Simulation summary

| Crystal | Symmetry | Theory | Enthalpy of formation [eV/atom] |
|---|---|---|---|
| ScInGaN$_3$ | Cm | SevenNet-l3i5 (machine-learned potential) | -0.65 |
| VSnS$_4$ | P$\bar{3}$m1 | PBE+D3(BJ) | -0.67 |
| ScAg$_2$ | I4/mmm | GGA-PBE | -0.31 |
| NaHg$_3$ | Pm$\bar{3}$m | PET-MAD-S 1.6 (machine-learned potential) | -0.19 |